Calculated properties

The removal of one surface atom as MoCl5(g) on monolayer MoS2 with 8.6 S per nm² replaced by Cl (lateral cell area of 1.40 nm²) was studied in rev-vdW-DF2//r²SCAN+rVV10 (remark: not checked against measurements; a rebuilt layer, which a real surface needn't reach; an upper bound), where its removal energy of the most easily removed site found, with surface species providing any ligands equals 8.51 eV.

HfCl4 adsorbed on a full inhibitor layer of (dimethylamino)trimethylsilane (bound by SiMe3(NMe2) + H* → SiC3H9* + C2H7N; 2.0 per nm²), less one molecule per cell, on β-phase Si3N4(0001) covered by 6.0 OH and 6.0 NH per nm² (lateral cell area: 1.50 nm²) was studied in transition-state theory on r²SCAN+rVV10 (remark: not checked against measurements; the slab has a lower form; with estimated vibrations), where its Arrhenius activation energy for molecular desorption (250 °C) equals 1.80 eV, its log10 of the desorption prefactor of the molecularly adsorbed species in s⁻¹ at 250 °C equals 18.0, its common logarithm of k_des in s⁻¹ for the molecularly adsorbed species leaving intact at 150 °C equals -3.4, its common logarithm of k_des in s⁻¹ for the molecularly adsorbed species leaving intact at 250 °C equals 0.7 and its common logarithm of k_des in s⁻¹ for the molecularly adsorbed species leaving intact at 350 °C equals 3.5.

Within ωB97X-D3(BJ), the product complex of the gas-phase silylation Ta((CH3)3CN)(N(CH3)2)3 + Si2H6 → Ta((CH3)3CN)(N(CH3)2)2(SiH3) + SiH3N(CH3)2 (spin-zero state) is found to have a Si-N internuclear distance for the bond formed in going from reactants to products of 1.79 Å and a Si-N Mayer bond order (bond formed by the reaction) of 0.86.

the surface reaction CH2C(ads) → CH2(ads) + C(ads) on Si-terminated C49-TiSi2(021) (indexed with a < c < b) was studied in rev-vdW-DF2, where its carbon–carbon distance in the transition structure (bond being broken) equals 2.08 Å, its imaginary frequency of the transition state (magnitude, rigid slab) equals 392 cm⁻¹, its net Bader charge of the adsorbate at the transition state equals -2.47 e and its E_ZPE(TS) − E_ZPE(IS) equals -0.05 eV.

MoAl4 intermetallic (Cm) (structure optimized with r2SCAN, axes chosen so that b > a > c) was studied in PBEsol + Boltzmann transport with a constant relaxation time (remark: the same calculation in r2SCAN missed its lab check on Hall coefficients for a constant mean free path; the mean Hall coefficient's sign depends on the scattering that is assumed; so anisotropic that a polycrystal's value can lie far from the mean), where its ordinary Hall coefficient R_0 in the weak-field limit at 295 K, averaged over directions (negative for electron-like carriers) equals -3.25 ×10⁻¹⁰ m³/C.

a free-standing (110) film of 7 cation layers cut from zinc blende (F-43m) ZnO (indexed on a 4.5 × 4.5 × 4.5 Å cell, bare) was studied in one-shot HSE06 on r²SCAN+rVV10 orbitals and geometries (remark: not checked against measurements; the k-mesh can miss a band edge), where its average ionization potential of the two surfaces equals 7.18 eV, its mean electron affinity of the two faces equals 4.44 eV and its computed VBM–CBM gap (counting any surface states) equals 2.8 eV.

Within CCSD(T) with measured sublimation enthalpies, the reaction MoOCl4(g) + CO(g) → Mo(s) + CO2(g) + 2 Cl2(g) is found to have a change in enthalpy on reaction, ΔH, at 298 K of 2.68 eV.

interstitially incorporated Zn in amorphous Al2O3 (charge state +2, averaged over the lowest-energy site in each cell) was studied in DFT (r2SCAN) (remark: a learned potential made the glass), where its q_Bader(Zn) equals 1.33 e and its net spin moment equals 0 Bohr magnetons.